PBEsol run on β-Si3N4(0001) with surface densities of 6.0 nm⁻² for NH2 and 6.0 nm⁻² for NH, band of the antisymmetric N-H stretch of weakly hydrogen-bonded NH2 bonded to Si (2 modes per cell) at the reacting site after the step N-H* + HfBr4 → N-HfBr3* + HBr, 1.5 nm² cell (remark: such values missed their lab check in r2SCAN+rVV10; the product may have lower forms) finished: intensity-weighted band center in the harmonic approximation = 3483 cm^-1
r2SCAN with HSE06 band edges run on tetragonal zirconium silicate (ZrSiO4) (space group I41/amd), Ba on the Si site (remark: the host's gap may be too narrow; the carriers probably lie mostly on the host's atoms) finished: (+/3+) transition level above the valence band = 0.93 eV, (+/3+) transition level below the conduction band = 5.52 eV, (0/+) donor level above the valence band = 1.44 eV, (0/+) donor level below the conduction band = 5.01 eV
PBEsol run on cubic ruthenium aluminide (RuAl) (space group Pm-3m), atomic F_ads on the (110) face, unreconstructed, with the step along [1-11], on the vicinal (5 4 -1) surface with terraces 10.9 Å wide, one F per 10.3 Å of step, with F at the step, bonded to 1 Al of the step's edge and 1 Ru of the step's edge (remark: converged only to about 0.04 eV) finished: change in the work function from the clean surface's, the lower of its 2 distinct values = 0.19 eV, work-function change relative to the clean surface, higher of 2 distinct values = 0.21 eV
LAK with a full core hole on r2SCAN geometries run on am-Ga2O3, O atom (neighbours Ga at 1.83 Å (which has 4 O), Ga at 1.89 Å (5 O), Ga at 2.14 Å (5 O); 1.59 Å from the defect) at an O vacancy (charge +2; the missing O was bonded to 3 Ga; nearest metals Ga at 1.4 Å, Ga at 2.0 Å, Ga at 2.3 Å, Ga at 2.7 Å and Ga at 3.3 Å) (remark: such values missed their lab check; a learned potential made the glass) finished: defect-induced shift of the same atom's O K-edge onset = -1.00 eV, O K-edge XAS spectral centroid relative to that of the same atom in the absence of the defect = -0.03 eV
r2SCAN run on rhombohedral lanthanum aluminate (space group R-3c), interstitial Li atom finished: shortest Li–O separation, defect charge +1 = 1.85 Å
r2SCAN run on corundum (alumina), La-O pair (La_Al–O_i), in its lowest form at each charge (remark: not checked against measurements) finished: minimum principal component of the elastic dipole tensor, charge state -2, Fermi level at the valence band maximum (positive for expansion) = 21.4 eV, intermediate principal component of the defect elastic dipole in charge state -2, Fermi energy at the valence-band maximum, positive for a defect that expands the host = 58.0 eV, largest eigenvalue of the defect force-dipole tensor at charge -2, with the Fermi level at the valence band edge (positive when the defect expands the lattice) = 63.0 eV
r2SCAN run on In-Ga-O in the amorphous phase (In:Ga at. ratio 1:1), O atom (bonded to 1 In and 2 Ga; 3.50 Å from the defect) at an O vacancy (charge 0; the missing O was bonded to 3 In and 1 Ga; nearest metals In at 1.7 Å, In at 2.0 Å, In at 2.4 Å, Ga at 2.4 Å and Ga at 3.4 Å) (remark: such values missed their lab check; a learned potential made the glass) finished: oxygen-17 quadrupolar coupling C_Q = 4.99 MHz, electric-field-gradient (EFG) asymmetry η = 0.83
PBEsol on HSE06 geometries run on monoclinic zirconia, Cl-Ga pair (Cl_O–Ga_Zr), charge +1, spin 1/2, on the O site with 3 Zr at a mean 2.09 Å, about C1 symmetry, nucleus: Zr with 7 O at 2.05 to 2.30 Å, 2.05 Å from the atom with the most spin (remark: this charge is never the stable one; the isotropic part lacks core polarization) finished: b(⁹¹Zr) (axial hf coupling, A∥ = a + 2b) = -0.46 MHz
r2SCAN+rVV10 run on clean Ir(111), band of the antisymmetric deformation of CH3 bonded to C (mixed with the bend of CH bonded to two C and Ru; 2 modes per cell) at the reacting site after the step Ru(EtCp)2 → C14H17Ru* + H* (Ru(EtCp)2 dissociates at a C-H bond of an ethyl's CH3), 1.0 nm² cell (remark: such values missed their lab check in r2SCAN+rVV10; the product may have lower forms) finished: harmonic wave number of the lowest-energy mode in the band = 1470 cm^-1, position of the band's highest-lying mode in the harmonic approximation = 1475 cm^-1
HSE06 run on vacant Ge site near the interface between a SiO2 layer and the underlying Si0.5Ge0.5(001) held at the in-plane lattice constant of Si, 4.9 Å into the Si0.5Ge0.5 from interface 2, at a site bonded to 2 Ge + 2 Si (remark: one site in one model; a nearby site is lower; a lower state of another sort isn't counted; the defect moves or rebonds away from this site; not converged with the cell's size; this method missed its lab check; includes rebonding) finished: vertical transition level relative to the valence band maximum of Si0.5Ge0.5, q = -1 → -2 = 0.72 eV, energy gained by relaxing the defect in charge state -2 from the geometry of charge state -1 = 0.23 eV, vertical transition level relative to the valence band maximum of Si0.5Ge0.5, q = -2 → -1 = 0.47 eV, energy gained by relaxing the defect in charge state -1 from the geometry of charge state -2 = 0.02 eV, mass-weighted displacement ΔQ between charge states -1 and -2 = 14.5 amu^½ Å
rev-vdW-DF2 run on bare Mo(110), band of the rock of CH3 bonded to C (mixed with the skeletal bend at CH bonded to two C and N; the 7th highest in wavenumber of 8 such; one mode per cell) at the reacting site after the step SiH3(NiPr2) → SiH3* + NiPr2*, 1.1 nm² cell (remark: not checked against measurements; the product may have lower forms) finished: IR intensity per cell with the field normal to the surface = 0.9 km/mol
r2SCAN run on HfZrO4 (space group Pc), N on O's site, on the O site with 2 Hf + 2 Zr neighbours at a mean 2.19 Å, net spin 0 μB at charge +7 and 1 μB at charge +6, in a metastable form at charge +6 (remark: it has rearranged away from the named sites; one charge is never the lowest (negative U); an unsure charge correction; a lower structure may be missing; such energies were too low in their lab check) finished: vertical photoionisation energy for electron release from charge state +6 = 2.61 eV
LAK on r2SCAN geometries run on amorphous In-Ga-Zn-O (In:Ga:Zn = 1:2:1), Zn atom (bonded to 4 O; 2.76 Å from the defect) at an O vacancy holding one H (charge +1; as H on metal; the missing O was bonded to 1 In and 2 Ga; nearest metals Ga at 1.9 Å, In at 2.1 Å, Ga at 2.4 Å, Zn at 2.8 Å and In at 3.6 Å) (remark: such values missed their lab check; a learned potential made the glass) finished: ⁶⁷Zn C_Q = 14.8 MHz
r2SCAN on HSE06 geometries run on bixbyite yttrium oxide, vacancy-vacancy pair (V_O–V_Y), charge 0, spin 1/2, on the Y site with 6 O at a mean 2.28 Å, about C1 symmetry, nucleus: O with 4 Y at 2.28 to 2.32 Å, 2.81 Å from the atom with the most spin (remark: this charge is never the stable one; in a test radical the isotropic part was over 25% off the all-electron value) finished: ¹⁷O Fermi contact term = -17.8 MHz, electron–nuclear dipolar coupling constant T for ¹⁷O (A∥ = A_iso + 2T) = -14.0 MHz
transition-state theory with Eckart tunneling on PW6B95-D3(BJ)//ωB97X-D3(BJ) run on gas-phase reaction Si(CH3)4 + N2H4 → Si(CH3)3(NHNH2) + CH4 (remark: the same calculation in ωB97M-V missed its lab check on rates) finished: log₁₀ of the second-order rate constant (cm³ molecule⁻¹ s⁻¹) in the infinite-pressure limit at 100 °C = -43.2, log₁₀ of the second-order rate constant (cm³ molecule⁻¹ s⁻¹) in the infinite-pressure limit at 200 °C = -37.0, log₁₀ of the second-order rate constant (cm³ molecule⁻¹ s⁻¹) in the infinite-pressure limit at 300 °C = -32.9, log₁₀ of the second-order rate constant (cm³ molecule⁻¹ s⁻¹) in the infinite-pressure limit at 400 °C = -30.0
rev-vdW-DF2 run on bond-breaking step O3* → O2* + oxygen adatom on rhodium (211) with a preadsorbed CH2CHCH2 density of 2.8 nm⁻², 1.07 nm² cell (remark: this method missed its lab check on clean surfaces' barriers; an adsorbed state may be short-lived; it may split as it lands; the layer rearranges into a higher form than its reference, and a lower one may exist; no saddle, as the path falls straight to the products; the top lies below the separated reactants or products) finished: barrier along the proposed path, relative to the adsorbed reactant = -0.05 eV
r2SCAN on r2SCAN+rVV10 geometries run on isolated AlN(10-10) slab of 6 cation planes built from the P6_3mc wurtzite phase, 3×2 cell, bare, doped with 1 Lu for Al per 92 Å² cell, dopants in the outermost cation layer (remark: the same calculation in r2SCAN+rVV10 missed its lab check) finished: segregation energy of Lu from the film's middle, negative if favorable = -1.630 eV per Lu
HSE06 ΔSCF on r2SCAN+rVV10 geometries run on clean wz-ZnO(10-10) surface, surface O atom (bonded to 4 Zn; 0.2 Å below the adsorbate-free surface's top heavy atom; one of 2 alike) beside reacted MoO2Cl2 (split into ClMoO2 (on O and Zn) and Cl (on Zn)), coverage 0.75 per nm² (remark: its lab check passed, but had no case like this; other products may be lower) finished: EB(O 1s) (adsorbate-free surface E_vac = 0, calibrated to one experimental line) = 534.87 eV, O 1s core-level shift with respect to the substrate line = -0.50 eV
r2SCAN+rVV10 run on amorphous SiO2 with 4.1 OH per nm², reaction O-H* + O-Ta(NtBu)(NMe2)2* → (O)2Ta(NtBu)(NMe2)* + HNMe2 (later ligand exchange; following O-H* + Ta(NtBu)(NMe2)3 → O-Ta(NtBu)(NMe2)2* + HNMe2; the grafted Ta is bonded to one O of the surface), 1.45 nm² cell (remark: one patch of a glass that a learned potential made; charges from the smooth valence density) finished: Bader charge on the reacting O atom in the transition state = -1.54 e, Bader charge on the reacting H atom in the transition state = 0.59 e, Bader charge on the reacting Ta atom in the transition state = 2.45 e, Bader charge on the reacting N atom in the transition state = -1.31 e
r2SCAN run on amorphous Ga-Zn oxide (Ga:Zn = 1:1), Zn atom (bonded to 4 O; 3.47 Å from the defect) at an O vacancy (charge 0; the missing O was bonded to 2 Ga and 1 Zn; nearest metals Zn at 1.5 Å, Ga at 1.6 Å, Ga at 2.5 Å, Zn at 3.0 Å and Ga at 3.3 Å) (remark: not checked against measurements; a learned potential made the glass; with the core hole its sign may differ) finished: initial-state Zn 1s core-level binding energy shift relative to the Zn average in the defect-free film = -0.08 eV, defect-induced initial-state shift in the Zn 1s binding energy of the same atom = 0.16 eV
RPBE//rev-vdW-DF2 run on acac adsorbed on Al-terminated Ni2Al3(10-11), acac: acetylacetonate (remark: the same calculation in rev-vdW-DF2 missed its lab check) finished: reaction energy to form it from the gases CH4, H2O and H2 = 4.37 eV
rev-vdW-DF2 run on atomic Al adsorbed on Al/Rh-terminated RhAl(110) precovered with 5.9 P per nm², 1.01 nm² cell (remark: the surface itself rearranges) finished: net adsorbate charge (Bader partitioning of the electron density) = 1.81 e, ΔWF on adsorption = -0.10 eV, highest harmonic vibrational frequency of the adsorbate = 313 cm^-1
PBEsol run on otherwise clean Si0.25Ge0.75(001)-2×1, band of the Si-H stretch of SiH bonded to three Ge (one mode per cell) at the reacting site before the step H* + H* → H2(g) (at neighbouring atoms of two dimers in one row (Si-H and Si-H)), 2.5 nm² cell finished: average length of the stretching bonds = 1.511 Å
LAK on r2SCAN geometries run on amorphous In2O3, O atom (bonded to 3 In; 3.32 Å from the defect) at an O vacancy with one H 3.3 Å away (charge -1; as H on metal; the missing O was bonded to 3 In; the metals nearest to the vacant site are In at 1.4 Å, In at 1.9 Å, In at 2.3 Å, In at 3.1 Å and In at 3.8 Å) (remark: such values missed their lab check; a learned potential made the glass; metals trap two of the electrons, and in HSE06 such forms are almost never as stable as charge +1) finished: oxygen-17 quadrupolar coupling C_Q = 3.73 MHz
RPBE//rev-vdW-DF2 run on dissociation of adsorbed AlH(CH3)2 into adsorbed AlH(CH3) and CH3 on mixed Al/Ir-terminated IrAl(110) precovered with 3.9 aluminum atoms per nm², 1.02 nm² cell (remark: it may split as it lands; the saddle is mainly another motion than the bond's breaking) finished: activation energy from the adsorbed reactant = 0.81 eV
RPBE on rescaled r2SCAN geometries run on hexagonal vanadium disilicide (VSi2) (space group P6222), isolated [0001] nanowire with a diameter of 0.82 nm, made, 27 atoms per repeat, as V9Si18 finished: maximum magnetic moment per atomic site = 1.40 μB, minimum local magnetic moment (negative if antiparallel to the largest) = -0.85 μB, sum of local magnetic moments per 27-atom cell = 2.29 μB
ωB97M-V/C-PCM//B3LYP-D4 run on aqueous reaction CH3C(O)OOH + H16GeOSi9 (SMILES [OH][Ge]12[SiH2][SiH]3[SiH2][SiH]([SiH2][SiH]([SiH2]3)[SiH2]1)[SiH2]2) → CH3COOH + H16GeO2Si9 (SMILES [OH][Ge]12[O][SiH2][SiH]3[SiH2][SiH]([SiH2][SiH]([SiH2]3)[SiH2]1)[SiH2]2), undissociated molecules at 1 mol/L in pure water, no explicit solvent (remark: checked against only a few measurements) finished: Gibbs free energy of reaction at 25 °C = -423.4 kJ/mol
ωB97M-V with measured sublimation enthalpies and rev-vdW-DF2's formation energy of the solid run on reaction 5 MoH2Cp2(g) + 3 SiHCl3(g) + 3 H2(g) → Mo5Si3(s) + 10 CpH(g) + 9 HCl(g) (remark: this method missed its lab check) finished: 298 K reaction enthalpy = 1.89 eV
r2SCAN run on wurtzite gallium nitride (space group P63mc), F-S pair (F_N–S_N), in its lowest form at each charge (remark: the pair may not be bound; not checked against measurements) finished: relaxation volume for q = +3, EF at the VBM = 21.1 Å3, relaxation volume ΔV_rel of the +3 charge state, Fermi energy at the conduction band edge = 38.3 Å3, dΔE_f/dε for (001) in-plane biaxial strain (positive in tension), q = +3, εF = 0 at the VBM = -504 meV/%, strain derivative of the defect formation energy for uniaxial stress along [100] (tensile strain positive), charge state +3, EF at the VBM, minimum over defect orientations = -172 meV/%, strain coefficient of the formation energy (tension positive) for uniaxial loading along [100] with free lateral relaxation, most positive over orientations, charge +3, Fermi level at EV = -169 meV/%
r2SCAN+rVV10 on r2SCAN geometries run on extra Rh atom in phosphosilicate glass with one P to eight Si, charge +1, Fermi level at mid-gap, mean over cells' lowest sites (remark: not checked against measurements; the glass is a bond-switching model) finished: insertion energy relative to bulk Rh = 3.18 eV, formation energy with μ_Rh set to the energy of an isolated Rh atom = -2.61 eV
ωB97M-V/SMD//B3LYP-D4 run on aqueous cleavage of the Si-N bond of Si(OPO(OH)2)(OH)2-NHSiH3 (a cluster model of nitride in phosphoric acid) by HF2⁻ with NH4⁺, 3 further explicit waters, etchant at 1 mol/L, its parts already together, associative path (remark: this method missed its lab check) finished: electronic energy change on forming the reactant complex from the isolated reactants = -72.4 kJ/mol, ΔEel(separated reactants → TS1, Si–F formation + H transfer) = -65.2 kJ/mol, electronic energy of the adduct intermediate relative to the separated reactants = -125.4 kJ/mol, electronic energy of TS2 (Si-N bond cleavage) relative to the separated reactants = -102.1 kJ/mol, electronic energy of the exit-channel complex relative to the separated-reactant asymptote = -174.7 kJ/mol
LAK on r2SCAN geometries run on In-Zn-O in the amorphous phase (In:Zn at. ratio 1:2), Zn atom (bonded to 4 O; 3.74 Å from the defect) at an O vacancy holding two H (charge 0; as two H on metals; the missing O was bonded to 1 In and 3 Zn; nearest metals Zn at 1.9 Å, Zn at 2.0 Å, In at 2.1 Å, Zn at 2.7 Å and Zn at 2.9 Å) (remark: such values missed their lab check; a learned potential made the glass) finished: ⁶⁷Zn C_Q = 17.5 MHz